First-principles data

With PET-OMAD-S (machine-learned potential), we obtain for AlB2N4Sc (space group R3m) an elastic constant C11 of 333.9 GPa, an elastic constant C12 of 159.9 GPa, an elastic constant C13 of 106.5 GPa, an elastic constant C33 of 602.3 GPa and an elastic constant C44 of -28.42 GPa.
Calculations on LaLuO3 (space group P3m1) with SevenNet-l3i5 (machine-learned potential) yield an elastic constant C11 of 191.5 GPa, an elastic constant C12 of 141.0 GPa, an elastic constant C13 of 75.83 GPa, an elastic constant C33 of 139.8 GPa and an elastic constant C44 of 56.06 GPa.